DFT results

compound, space group, system, functional, lowest zone-center optical phonon frequency (negative if imaginary) [1/cm]
Ga5IrLa, P4/mmm, keeping the LaCoGa5 lattice, DFT-PBEsol, 80.17